Simulation summary

* low-density amorphous InGaZnO4 (5.53 g/cm³), In atom (bonded to 6 O; 3.55 Å from the defect) at interstitial H (charge +1; as a hydroxyl; nearest metals Zn at 2.3 Å, Zn at 2.4 Å, In at 2.5 Å, Ga at 2.7 Å and Ga at 3.4 Å): HSE06 on r2SCAN geometries (remark: such values missed their lab check, which had only other elements; a learned potential made the glass) C_Q(¹¹⁵In) 169 MHz